| Formula | Symmetry | Case | Functional | Remark | Result | experiment |
|---|---|---|---|---|---|---|
| AlB4N3As2 | Cm | - | GFN1-xTB (tight binding) | doubtful: it relaxed to a cell whose proportions differ from the given one's by over 8% | hole mass (harmonic mean over directions) 0.731 m_e | - |
| Ge3Si3N8 | C2 | on the lattice of Zr3Si3N8 | DFT-PBEsol | doubtful | hole mass (harmonic mean over directions) 1.385 m_e | - |
| ordered MoSe₀.₇₅S₁.₂₅ | Cm | ε_biax = -1.2% in the (100) plane | PBE+D3(BJ) | - | hole mass (harmonic mean over directions) 0.882 m_e; energy relative to the unstrained cell 4.540 meV/atom; mean in-plane stress, positive in tension -3.216 GPa | - |
| wurtzite ZnO | P63mc | +2% uniaxial strain along [1-100], other dimensions held | PW91 | - | hole mass (harmonic mean over directions) 0.459 m_e; energy relative to the unstrained cell 2.696 meV/atom; uniaxial stress, positive in tension 3.807 GPa | unstrained ZnO (wurtzite, P63mc): hole mass = 0.59 m_e |
| sodium tellurite | Pma2 | - | DFT-PBE | - | hole mass (harmonic mean over directions) 1.797 m_e | - |
| AuAlO3 | C2/c | - | DFT-PBE | - | hole mass (harmonic mean over directions) 1.828 m_e | - |
| cadmium diphosphide | I4₁22 | applied [110]–[001] shear of +4.5% | DFT-PBEsol | doubtful | hole mass (harmonic mean over directions) 0.669 m_e | - |
| ordered MoS₁.₇₅Se₀.₂₅ | P3m1 | ε_biax = -1.5% in the (0001) plane | DFT (LDA) | - | hole mass (harmonic mean over directions) 1.042 m_e | - |
| ordered LiTa₀.₅Nb₀.₅O₃ | Amm2 | ε_biax = +3% in the (100) plane | DFT-PBE | doubtful | hole mass (harmonic mean over directions) 3.810 m_e | - |
| ordered Ge₀.₄Si₀.₆O₂ | C2 | - | DFT-PBEsol | - | hole mass (harmonic mean over directions) 2.342 m_e | - |
| ferroelectric lithium tantalate | R3c | - | TASK | doubtful: the k-points may have missed a band edge, or a crossing of bands | hole mass (harmonic mean over directions) 2.121 m_e | - |
| tantala | Pmm2 | under biaxial strain of +3.6% in the (001) plane, other dimensions fixed | DFT-PBEsol | - | hole mass (harmonic mean over directions) 1.914 m_e; energy relative to the unstrained cell 44.06 meV/atom; mean in-plane stress, positive in tension 15.47 GPa | - |